Calculated properties

a (0001)-oriented hcp Li surface (20.0 Å film) was studied in DFT (LDA), where its calculated bandgap equals 0.00 eV. In experiments on bulk Li (phase not stated), the band gap is 0 eV (a metal, no gap). Within DFT-PBEsol, Cl_O (next to 4 Y) in Y3ScO6 [P3m1] (1 in 18) is found to have a total spin magnetic moment of the cell of 1 Bohr magnetons and a largest atomic spin magnetic moment of 0.051 Bohr magnetons.